Computed values

At the rev-vdW-DF2 level, an ordered monolayer of the alkyne C8H6 (R-C≡CH → RCC* + ½ H2, R = phenyl) on (111) face of bare iridium (2-molecule cell, 4.49 molecules/nm²) (remark: this kind of calculation missed its lab check) shows a monolayer thickness d between the uppermost atoms of the uncoated substrate and of the molecules, neglecting H of 6.0 Å.